DFT results

Nb3ZrC2N2(11-20) surface [P3m1], 6.1 Å film; PET-OMat-S (machine-learned potential); surface energy 2.5 J/m²
ordered AlSe0.5S0.5 [P-6m2], substitutional Pb on the Al site (next to 1 Al and 3 S), 1 in 16; PBE+D3(BJ) (remark: doubtful); calculated widest gap near the Fermi level 0.701 eV
intermetallic Co2Cu(100) surface [I4/mmm], 6.4 Å film; DFT-r2SCAN (remark: doubtful: it includes the strain energy of another functional's geometry); surface energy 2.3 J/m²
cobalt silver antimonide (CoAgSb2) [P-3m1]; SevenNet-0 (machine-learned potential); shear modulus (Hill average) 24.27 GPa; Young's modulus (Hill average) 67.09 GPa; elastic constant C11 138.6 GPa; elastic constant C12 90.65 GPa; elastic constant C13 69.13 GPa; elastic constant C33 125.6 GPa
intermetallic Pt2Ni3Cu, (001)-oriented film, about 12 Å thick ({101} on the underlying tetragonal axes), with Pd for the outermost Ni; DFT-PBE (remark: doubtful); work function 5.2 eV
SnSiGe [Cm]; GFN1-xTB (tight binding); volume 26 Å³ per atom
Sn4Ge2Se3Te3 [P3m1], neutral Sn-site vacancy (site 2 of 4), 36-atom cell; DFT-r2SCAN; mean outward shift of the defect site's first shell of neighbours 0.125 Å; largest shift of a host atom 0.299 Å
intermetallic Ni2In3(0001) surface [P-3m1], 5.4 Å film; DFT-r2SCAN; density of states within about 0.2 eV of the Fermi level 0.682 states/eV per atom
NbScS2Se2 [P3m1], neutral Sc-site vacancy, 24-atom cell; PBE+D3(BJ); mean outward shift of the defect site's first shell of neighbours -0.128 Å; largest shift of a host atom 0.565 Å
zirconium sulfide (ZrS2) [P2_1/c], (010)-oriented surface, 9.5 Å film; PBE0@PBE; calculated smallest direct gap 2.782 eV
TiSrO2Se [P4mm]; DFT-PBEsol; lattice constant a 3.825 Å; lattice constant c 5.874 Å
Ta2Mo2CN3 [P3m1], neutral Ta-site vacancy (next to 6 N), 32-atom cell; DFT-PBE; mean outward shift of the defect site's first shell of neighbours 0.083 Å; largest shift of a host atom 0.182 Å
intermetallic Li5In4, (0001)-oriented film, about 9 Å thick ({111} on the underlying cubic axes), with Zn for the outermost Li; WC+SOC (remark: doubtful); density of states within about 0.2 eV of the Fermi level 0.320 states/eV per atom
Tl2WCl6 [Fm-3m], (111) surface, 17.4 Å film; PET-OMAD-S (machine-learned potential); surface energy 0.1 J/m²
ZrSnSe2Te2 [Pm], sheet, 1 layer; PBE+D3(BJ) (remark: doubtful); work function 5.3 eV
magnesium zinc cadmium telluride (Mg3Zn2CdTe6) [P31m], (10-10)-oriented surface, 6.7 Å film; DFT-PBEsol; calculated smallest direct gap 2.357 eV